Calculations on MoO3 (Pc) with r2SCAN yield a density of 4.42 g/cm³, a ΔE vs. competing phases of 14 meV per atom and an atomisation energy per atom of 5.59 eV atom⁻¹. Measurements on MoO3 (rhombic, Pnma) find a density of 4.7 g/cm³ and a cohesive energy of 5.5367 eV per atom (0 K).
Calculations on TcSeS (F-43m) with r2SCAN yield a density of 6.10 g/cm³, a ΔE vs. competing phases of -4 meV per atom and an atomisation energy per atom of 4.59 eV atom⁻¹.
With r2SCAN, we obtain for Li2Hg (P6/mmm) a density of 6.94 g/cm³, a ΔE vs. competing phases of 43 meV per atom, an atomisation energy per atom of 1.49 eV atom⁻¹ and a DOS at the Fermi level of 0.38 per eV per atom.
Calculations on In2Mg3N4 (P-3m1) with r2SCAN yield a density of 5.04 g/cm³, a ΔE vs. competing phases of 71 meV per atom and an atomisation energy per atom of 3.72 eV atom⁻¹.